First-principles data

We ran LDA on a (100) slab of FePt₂Ti (space group I4/mmm, tetragonal) (7.7 Å thick) (remark: doubtful) and found that its D(E) averaged from about 0.2 eV below to about 0.2 eV above EF is 1.089 states/eV per atom, its spin polarisation near the Fermi level is -48.86 % and its largest single-site spin moment (m_max) is 2.915 Bohr magnetons. As measured, bulk FeSi2 (β, Cmce) has a band gap of 0.89 eV (direct, optical absorption). We ran r2SCAN on a (001) slab of tetragonal FeSi₂ (5.1 Å thick) and found that its calculated Eg is 0.0 eV. We ran PET-OMAD-S (machine-learned potential) on a substitutional Cd impurity at the Ag site (Cd_{Ag}) in Ag₂LaMg (space group P6₃/mmc, hexagonal) (sublattice concentration 1/16) and found that its energy of substitution is 0.0 eV. When a (100) slab of CrKNa₂O₄ (space group I4̄2m, tetragonal) (5.7 Å thick) is calculated with r2SCAN, the largest single-site spin moment (m_max) is 0.805 Bohr magnetons.